A neutral Zn vacancy (V_Zn) (site 2 of 2) in monoclinic Cd5Zn2S7 in No. 8 (28-atom cell, chemical potentials of the pure elements) was studied in GGA-PBEsol (remark: doubtful: it relaxed to a cell whose proportions differ from the given one's by over 8%), where its E_form equals 4.13 eV.
Within r2SCAN+SOC, a neutral N interstitial defect (N_i) in orthorhombic AuCu14Zn in No. 38 (48-atom cell, chemical potentials of the pure elements) (remark: doubtful: it includes the strain energy of another functional's geometry) is found to have an E_form of 1.58 eV.
A neutral V-on-Ni antisite (site 5 of 5) in VMnNi14 in P4/mmm (32-atom cell, from the pure elements) was studied in GGA-PBEsol, where its E_form equals -0.61 eV.
Within rVV10, neutral Te on the Se site (Te_Se) (site 1 of 2) in trigonal PtSeTe in No. 164 (36-atom cell, chemical potentials of the pure elements) is found to have an E_form of 0.06 eV.
Within GGA-PBEsol, neutral Ga on the Co site (Ga_Co) in tetragonal Y2Co2Ga in No. 127 (30-atom cell, chemical potentials of the pure elements) (remark: doubtful: it relaxed to a cell whose proportions differ from the given one's by over 8%) is found to have an E_form of -0.54 eV.
Within PET-OMat-S+D3(BJ) (machine-learned potential), a neutral Bi vacancy in BaCuBiTe3 in P-1 (36-atom cell, from the pure elements) is found to have an E_form of 1.87 eV.
Within PET-OMAD-S (machine-learned potential), a neutral As vacancy (V_As) (site 3 of 8) in rhombohedral In3Ga5As8 in No. 160 (48-atom cell, chemical potentials of the pure elements) is found to have an E_form of 2.81 eV.
A neutral Cd vacancy (site 3 of 4) in Mg2Cd4SeTe5 in Pmm2 (24-atom cell, from the pure elements) was studied in r2SCAN meta-GGA, where its E_form equals 3.42 eV.
A neutral In-on-Al antisite in InGa2AlP4 in P1 (48-atom cell, from the pure elements) was studied in HSE06 hybrid DFT (remark: doubtful: it includes the strain energy of another functional's geometry), where its E_form equals 0.89 eV.
Within TM, neutral Au on the Pd site (Au_Pd) (next to 4 Au, 6 Pd and 2 Sb) in monoclinic Pd5Au2Sb in No. 12 (32-atom cell, chemical potentials of the pure elements) (remark: doubtful: it includes the strain energy of another functional's geometry) is found to have an E_form of 0.47 eV.
Within DFT-LDA, a neutral Ge vacancy (V_Ge) (site 2 of 2) in tetragonal LuGe2TaO8 in No. 82 (24-atom cell, chemical potentials of the pure elements) (remark: doubtful: it includes the strain energy of another functional's geometry) is found to have an E_form of 11.64 eV.
Within GGA-PBEsol, neutral Au on the La site (Au_La) in tetragonal La2Pt2Au in No. 127 (30-atom cell, chemical potentials of the pure elements) is found to have an E_form of 2.54 eV.
Within r2SCAN meta-GGA, a neutral Ni vacancy (V_Ni) in cubic ScNi4Au in No. 216 (24-atom cell, chemical potentials of the pure elements) is found to have an E_form of 1.11 eV.
A neutral Nb-on-Zn antisite in NbRh2Zn in I4/mmm (32-atom cell, from the pure elements) was studied in r2SCAN+SOC (remark: doubtful: it includes the strain energy of another functional's geometry), where its E_form equals 1.17 eV.
Within rSCAN, a neutral Ar interstitial defect (Ar_i) in monoclinic La2TaNbO8 in No. 5 (24-atom cell, chemical potentials of the pure elements) (remark: doubtful: it includes the strain energy of another functional's geometry) is found to have an E_form of 4.53 eV.
Neutral Co on the Al site (Co_Al) (12-fold site) in tetragonal HfCoAl5 in No. 123 (28-atom cell, chemical potentials of the pure elements) was studied in DFT-LDA, where its E_form equals -0.64 eV.
A neutral Zn vacancy (V_Zn) (next to 4 Te) in trigonal CdZn3S2Te2 in No. 156 (32-atom cell, chemical potentials of the pure elements) was studied in DFT-LDA (remark: doubtful), where its E_form equals 1.71 eV.
Within r2SCAN meta-GGA, a neutral Sc vacancy (site 2 of 3) in Sc2Se3 in R-3 (40-atom cell, Sc-rich) is found to have an E_form of 7.98 eV.
Within DFT-LDA, a neutral H interstitial defect (H_i) in orthorhombic Ga2Al3As4Sb in No. 44 (30-atom cell, chemical potentials of the pure elements) (remark: doubtful: it includes the strain energy of another functional's geometry) is found to have an E_form of 1.53 eV.
Within r2SCAN meta-GGA, a neutral Nb vacancy (V_Nb) in tetragonal Nb2FeB2 in No. 127 (30-atom cell, chemical potentials of the pure elements) (remark: doubtful: it includes the strain energy of another functional's geometry) is found to have an E_form of 5.22 eV.
A neutral Kr interstitial defect (Kr_i) in tetragonal IrAl5 in No. 140 (Ir-rich limit, 24-atom supercell) was studied in PET-MAD-S 1.6 (machine-learned potential), where its E_form equals 7.12 eV.
A neutral Sc-on-Zn antisite in Sc2Zn2Sn in P4/mbm (30-atom cell, from the pure elements) was studied in r2SCAN+SOC (remark: doubtful: it includes the strain energy of another functional's geometry), where its E_form equals 1.84 eV.
A neutral native O interstitial (O_i) in monoclinic Mg7ZnO8 in No. 8 (32-atom cell, chemical potentials of the pure elements) was studied in SevenNet-l3i5 (machine-learned potential), where its E_form equals 1.77 eV.
Neutral Hf on the Cu site (Hf_Cu) in trigonal HfNiCuIn in No. 164 (32-atom cell, chemical potentials of the pure elements) was studied in r2SCAN meta-GGA, where its E_form equals 2.20 eV.
A neutral Zr vacancy (site 3 of 3) in Zr3Nb4N7 in Cm (42-atom cell, from the pure elements) was studied in r2SCAN meta-GGA, where its E_form equals 1.85 eV.
Within vdW-DF2, a neutral S-on-Te antisite in Hf3S5Te in P31m (54-atom cell, from the pure elements) (remark: doubtful: it includes the strain energy of another functional's geometry) is found to have an E_form of -1.84 eV.
Within GGA-PBEsol, a neutral Zn vacancy (V_Zn) in tetragonal ZnNi2Se4 in No. 141 (28-atom cell, chemical potentials of the pure elements) is found to have an E_form of 0.99 eV.
Within MACE-MPA-0 (machine-learned potential), neutral Mg on the Cd site (Mg_Cd) (site 2 of 2) in monoclinic Mg2CdZnO4 in No. 6 (32-atom cell, chemical potentials of the pure elements) is found to have an E_form of -3.38 eV.
A neutral Sr vacancy (14-fold site) in Sr3Ag2 in R-3 (30-atom cell, Ag-rich) was studied in MACE-MPA-0 (machine-learned potential), where its E_form equals 0.50 eV.
Within r2SCAN meta-GGA, a neutral Ni vacancy (V_Ni) (next to 8 Fe and 4 Mn) in monoclinic Mn5Fe7Pd2Ni2 in No. 6 (32-atom cell, chemical potentials of the pure elements) (remark: doubtful: it includes the strain energy of another functional's geometry) is found to have an E_form of 1.84 eV.
Within r2SCAN meta-GGA, a neutral Sn vacancy (V_Sn) in hexagonal Zr5AlSn3 in No. 193 (36-atom cell, chemical potentials of the pure elements) is found to have an E_form of 4.02 eV.
A neutral Ga vacancy (site 1 of 4) in CdGa5Al5O16 in Cm (27-atom cell, from the pure elements) was studied in r2SCAN+D4, where its E_form equals 9.36 eV.